ilmenite-type zinc tin trioxide (R-3, no. 148), -2% axial strain in the [0001] direction; rigid-ion Morse (force field); volume 11.1 Å³/atom
K6OSe2 (P-3m1), +4.5% shear strain between [1-100] and [0001]; LAK; onset of strong absorption (10 per μm) 3.076 eV; reflectance at 589 nm 12.43 %; refractive index at 589 nm 2.089; extinction coefficient at 589 nm 0.026; refractive index at 193 nm 1.430; extinction coefficient at 193 nm 1.559
Nb2FeIr3 (Cmmm, no. 65); PET-OMat-S (machine-learned potential) (remark: without LO-TO splitting); highest zone-center phonon frequency 235 cm-1
LaScO2Se (Cmcm, no. 63), +2.4% axial strain in the [100] direction; HSE06; longest distance from La to its first shell of neighbours 2.411 Å; mean transverse strain -0.551 %